Computed values

Mg-Sn co-doped h-BN-like AlN (8.33% Mg, 8.33% Sn of cation sites), constrained to be planar, unstressed, disorder represented by a single Al$_{40}$Mg$_4$Sn$_4$N$_{48}$ quasirandom cell by r²SCAN (remark: not checked against measurements) -> a-axis length 3.343 Å, lattice constant c 4.252 Å
m-ZrO$_2$($\bar{1}$11) surface, modified from bare by replacing O with 2 F (0.8 nm⁻²), recoil ejection of F from the surface, single recoil event of 8.194 eV, F knocked outward at 0° to the surface normal, starting 0.18 Å below the highest atom, 2 F-Zr bonds to the substrate, 1.33 nm² supercell at 0 K by r²SCAN molecular dynamics (remark: the fragment may still share charge with the slab where its flight was stopped) -> peak magnitude of the restoring force acting on the F recoil 2.84 eV/Å, displacement of F along the outward surface normal at the maximum restoring force 0.81 Å, outgoing angle θ$_{out}$ measured from the normal as the F gets clear of the surface 13 deg, in-plane E$_k$ of the F recoil as it escapes the surface 0.11 eV, total kinetic energy of the slab atoms at the moment the F comes clear 0.33 eV, largest displacement of any substrate atom when the fluorine atom breaks free of the surface 0.32 Å
siloxane-terminated α-quartz SiO$_2$(0001), bare, etch step (*O)3SiF + HF(g) + NH3(g) → (*O)2SiF2 + *OH + NH3(g) (HF breaking the Si-O back bond, with NH3 as the proton's relay; once the site has reacted with 1 HF), A$_{cell}$ = 1.44 nm² by r²SCAN+rVV10 (remark: not checked against measurements) -> energy change on co-adsorbing the two unreacted molecules (negative means bound) -1.06 eV, energy of the separated products relative to the separated reactants -0.32 eV, energy of reaction for the most favourable site examined, with reactants and products at infinite separation -0.41 eV, reaction energy before product desorption (relative to isolated reactants) -0.92 eV, energy required to desorb the volatile reaction product 0.60 eV
germanium, substitutional platinum atom (PtGe), at the measured lattice, charge -1, spin 1/2, about Cs symmetry, nucleus: Ge with 1 Pt at 2.37 Å and 3 Ge at 2.40 to 2.49 Å, 2.37 Å from the atom with the most spin by PBEsol on HSE06 geometries (remark: not a gapped ground state in this method; sensitive to the k-mesh; rough, as it's sensitive to the k-mesh; the isotropic part lacks core polarization) -> ⁷³Ge Fermi contact hyperfine interaction -1.65 MHz, ⁷³Ge dipolar hyperfine constant T (A∥ = a$_{iso}$ + 2T) 0.06 MHz
α-aluminum oxide, lanthanum replacing aluminum (LaAl), charge-state-specific ground-state geometry by HSEsol (remark: not checked against measurements) -> relaxation volume ΔV$_{rel}$ of the 0 charge state 17.4 Å³, slope of the defect formation energy versus biaxial strain in the (001) plane (tensile positive) for charge state 0 -611 meV/%, strain coefficient of the formation energy for uniaxial stress along [100], tension positive, charge state q = 0 -215 meV/%
RuSi (Pm-3m), Pd migration by the vacancy mechanism, on Si's site, paired with a vacancy of Si by r²SCAN (remark: not checked against measurements; activation energies built on it missed their lab check) -> 3D migration barrier 3.14 eV, highest transition-state energy among the impurity hops, referenced to the ground-state impurity–vacancy complex 3.14 eV
Pb-substituted perovskite CaTiO$_3$ (6 Pb on Ca sites per 8 formula units), one quasi-random cell, stress-free, space group Pmm2, pseudocubic axes a ≤ b ≤ c, single domain at 0 K and fixed strain by LDA (remark: the same calculation in r2SCAN+rVV10 missed its lab check; functionals give different forms of the perovskite cell; the cell is polar, so this may be a frozen ferroelectric's response; one mode may be slightly unstable; r2SCAN+rVV10 overestimates undoped CaTiO3's permittivity) -> orientationally averaged static dielectric constant 74.1, static dielectric constant ε$_0$ in the a direction 94.1, static permittivity ε$_b$ 99.4, c-axis static dielectric constant 28.7
4H-silicon carbide (No. 186), chromium replacing carbon (CrC), 4H phase, k site of the C sublattice, charge state 0, spin moment 2 μ$_B$ per defect, Cr relaxed off-center as in a vacancy–interstitial complex, defect density 1e20 cm⁻³, averaged over crystal directions by PBEsol (partly with r²SCAN force constants) + T-matrix and Boltzmann transport (remark: the same calculation in r2SCAN missed its lab check; leaves out scattering by the defect's spin or reorientation; from a small supercell, whose images affect the defect strongly) -> lattice thermal conductivity (LTC) at T = 200 K 247 W m-1 K-1, lattice thermal conductivity (LTC) at T = 400 K 110 W m-1 K-1, lattice thermal conductivity (LTC) at T = 600 K 76.4 W m-1 K-1
amorphous indium gallium zinc oxide with an atomic ratio of In:Ga:Zn = 2:1:1, O atom (neighbours In at 2.07 Å (which has 5 O), In at 2.23 Å (6 O), In at 2.27 Å (6 O), In at 2.39 Å (5 O); 2.26 Å from the defect) at an O vacancy (charge +2; the missing O was bonded to 3 In and 1 Ga; nearest metals In at 2.2 Å, In at 2.3 Å, Ga at 2.4 Å, In at 2.5 Å and In at 3.3 Å) by LAK ΔSCF on r²SCAN geometries (remark: not checked against measurements; a learned potential made the glass; without the cell's charged background, about 0.2 eV higher per unit of positive charge) -> oxygen 1s core-level binding energy minus its mean value in the film without defects 0.15 eV
amorphous In-Ga-Zn oxide (In:Ga:Zn = 1:4:1), Ga atom (bonded to 4 O; 2.47 Å from the defect) at an O vacancy (charge +2; the missing O was bonded to 1 In and 2 Ga; nearest metals In at 1.8 Å, Ga at 2.2 Å, Ga at 2.5 Å, In at 3.2 Å and Ga at 3.5 Å) by LAK on r²SCAN geometries (remark: such values missed their lab check; a learned potential made the glass; includes a lasting rearrangement of the glass) -> ⁷¹Ga C_Q -14.8 MHz
interstitial oxygen near the interfaces of a Hf$_{0.5}$Zr$_{0.5}$O$_2$/SiO$_2$ bilayer dielectric on Si(001), 0.1 Å into the amorphous Hf0.5Zr0.5O2 from interface 2, the first interface of SiO2 with Hf0.5Zr0.5O2, bonded to 1 Si + 2 Zr at charge 0, bonded to 1 Si + 2 Zr at charge -2, Fermi level at the VBM of Si, against O2 molecules by r²SCAN (remark: one site in one model; the defect moves or rebonds away from this site; not checked against measurements) -> formation energy, charge state 0 0.97 eV
HfN (Fm-3m), P trapped at a vacancy of Hf, P next to 1 N by r²SCAN -> minimum P-N distance 1.74 Å, P–vacancy distance (vacancy on the nearest ideal Hf site) 0.93 Å